Formula; Space group; Method; Remark; Result
graphite/single-layer WSSe (Se side down) junction; -; r2SCAN+rVV10; -; "unrelaxed work of separation W_sep 0.329 J/m²; equilibrium interlayer distance d_eq 3.59 Å; contact work function 4.29 eV; VL shift on addition of the two-dimensional layer 0.903 eV"
Ta2Ni (211) deposited on Li2CN2 (213); -; r2SCAN+rVV10; -; "minimum distance across the interface d_min 2.08 Å; interface dipole potential 1.30 eV"
a-ZrO2/Sr3Hf interface; -; r2SCAN; a learned potential made the glass; separated-electrode WF 2.76 eV
Ni(111) on MgTiO3(10−14) (ilmenite structure); -; r2SCAN+rVV10; -; interlayer distance at the interface 1.50 Å
CuBr (110)/Ga2Te5 (121) heterointerface, fit 3; -; r2SCAN+rVV10 with HSE06 band edges; -; "VBM of the film relative to the substrate 0.226 eV; CBM of the film relative to the substrate 0.918 eV"
NdNiGe3; Cmmm; r2SCAN; -; "ρ_ph(300 K) along the best-conducting direction (r2SCAN) 21.93 μΩ·cm; r2SCAN electrical resistivity anisotropy ratio (max/min) 4.04; phonon-limited resistivity at 77 K from the Ziman formula (r2SCAN) 5.68 μΩ·cm; r2SCAN relative temperature coefficient of the electron-phonon resistivity, d(ln ρ)/dT, at 300 K 0.352 % per K; r2SCAN Drude scattering time τ at 300 K 10.1 fs; Drude plasma frequency calculated with r2SCAN 3.96 eV"
SrS2 (001)/Th3P4 (100) heterointerface; -; r2SCAN+rVV10 with HSE06 band edges; -; "VBM of the film relative to the substrate -0.0274 eV; CBM of the film relative to the substrate 1.80 eV"
Te (10-10) deposited on InGaZnO4 (11-20); -; r2SCAN+rVV10; -; "separation work 0.451 J/m²; minimum distance across the interface d_min 2.30 Å; interface dipole potential -0.414 eV"
Hf3Te2 (001) deposited on InBi (001); -; r2SCAN+rVV10; -; "separation work 0.293 J/m²; minimum distance across the interface d_min 3.49 Å; contact potential difference -0.408 eV"
Ca2SnO4 (010)/CeO2 (111) heterointerface; -; r2SCAN+rVV10 with HSE06 band edges; -; "VBM of the film relative to the substrate 0.203 eV; CBM of the film relative to the substrate 1.20 eV"
WP2 (010) deposited on Nb (110); -; r2SCAN+rVV10; -; "separation work 4.01 J/m²; minimum distance across the interface d_min 2.39 Å; contact potential difference 0.397 eV"
PdIn on InGaP2(001); -; r2SCAN with HSE06 band edges; "this method failed a lab check: a barrier's change between two contacts on one III–V crystal; this method failed a lab check: a barrier's change between two nitrides or other such compounds on Si or Ge"; "n-SBH 1.00 eV; p-SBH 0.730 eV"